| Crystal | Symmetry | Case | Theory | Remark | Electron effective mass [mₑ] | experimental value |
|---|---|---|---|---|---|---|
| AgC<sub>2</sub>N<sub>3</sub> | Pnma, orthorhombic | +1.2% isotropic strain within the (100) plane | PBEsol | doubtful | 0.78 | - |
| C<sub>11</sub>H<sub>13</sub>ClN<sub>2</sub>O | P-1, triclinic | +1% [100] uniaxial strain | HSE06+D3 | doubtful | 4.76 | - |
| MnLi<sub>2</sub>Cl<sub>4</sub> | I-4, tetragonal | - | PBEsol | doubtful | 6.79 | - |
| PN<sub>2</sub>Br<sub>5</sub> | P1, triclinic | - | r²SCAN+D4 | - | 1.36 | - |
| InCa<sub>2</sub>SbO<sub>6</sub> | R3, rhombohedral | - | r²SCAN | - | 0.40 | - |
| In3ScO6 | R-3 | - | WC | - | 0.24 | - |
| ZrP<sub>2</sub>O<sub>6</sub>H<sub>2</sub> | P-3m1, trigonal | +0.8% isotropic strain within the (0001) plane | LDA | - | 0.93 | - |
| fcc Kr | Fm-3m | - | LDA | - | 0.40 | electron mass = 0.5 m_e (solid, from Wannier series of methyl iodide impurity, impurity absorption spectra) |
| BaLi<sub>4</sub>As<sub>2</sub> | R-3m, rhombohedral | - | PBEsol | - | 0.39 | - |
| VCuF<sub>6</sub> | R-3, rhombohedral | - | TM | - | 1.33 | - |
| LiNbO2 | P63/mmc | +3% uniaxial strain along [1-100], other dimensions held | r²SCAN | - | 1.21 | - |
| 15R-SiC | - | +1.6% [1-100] uniaxial strain | GFN1-xTB (tight binding) | - | 0.56 | unstrained SiC (15R, R3m): electron mass = 1 m_e |
| Hf4ZrS9Se | P3m1 | - | HSE06+D3 | - | 0.73 | - |
| Na<sub>9</sub>NTe<sub>3</sub> | Pm-3m, cubic | - | PBEsol+D3(BJ) | - | 0.16 | - |
| r-BN | R3m, rhombohedral | - | BEEF-vdW | doubtful: it relaxed to a cell whose proportions differ from the given one's by over 8% | 0.60 | - |
| C<sub>6</sub>H<sub>12</sub>N<sub>3</sub>OP | R3m, rhombohedral | at 8 GPa | r²SCAN+D3(BJ) | - | 0.93 | - |
| Rb2GeBr2I2 | I4/mmm | - | r²SCAN | - | 0.19 | - |
| CsLiCdSe2 | Cm | - | vdW-DF3-opt2 | - | 0.21 | - |
| ordered Ga<sub>0.5</sub>Al<sub>0.5</sub>Sb | P3m1, trigonal | - | TM | - | 0.10 | - |
| C<sub>10</sub>H<sub>10</sub>F<sub>6</sub>IN<sub>2</sub>P | C2/m, monoclinic | -1% isotropic strain within the (100) plane | r²SCAN+D4 | doubtful | 2.41 | - |
| Mo<sub>2</sub>Ag<sub>2</sub>O<sub>7</sub> | P-1, triclinic | -2% isotropic strain within the (100) plane | r²SCAN | - | 2.62 | - |
| Na5AgAs2S8 | Pm | +0.75% uniaxial strain along [010] | PBEsol | - | 0.38 | - |
| wurtzite BP | - | sheared by +2.25% between the [1-100] and [11-20] axes | GFN1-xTB (tight binding) | - | 0.56 | unstrained BP (zincblende, F-43m): electron mass = 0.67 m_e (300 K) |
| Bi<sub>3</sub>ScSb<sub>2</sub>Se<sub>9</sub> | P3m1, trigonal | - | vdW-DF-C09 | - | 0.23 | - |
| GaIn<sub>5</sub>Se<sub>6</sub> | Cm, monoclinic | -1% isotropic strain within the (001) plane | rev-vdW-DF2 | - | 0.07 | - |
| Pt<sub>4</sub>Ti<sub>2</sub>HfSb<sub>4</sub> | Ama2, orthorhombic | - | r²SCAN | - | 0.63 | - |
| SiCl3 | R-3 | -2.4% biaxial strain in the (0001) plane | HSE06+D3 | - | 1.54 | - |
| In2O3 | Cmcm | - | PBEsol | - | 0.11 | In2O3 (Ia-3): electron mass = 0.3 m_e (crystalline) |
| α-CF<sub>4</sub> | - | - | LDA | - | 0.65 | - |
| Hg<sub>2</sub>Zn<sub>3</sub>MgTe<sub>6</sub> | C2, monoclinic | +1.6% biaxial strain parallel to (001), zero out-of-plane strain | PBEsol | - | 0.05 | - |
| HgCdMg<sub>2</sub>Te<sub>4</sub> | I-4, tetragonal | - | r²SCAN | - | 0.15 | - |
| Sc2Se3 | Fddd | - | LDA | doubtful | 0.40 | - |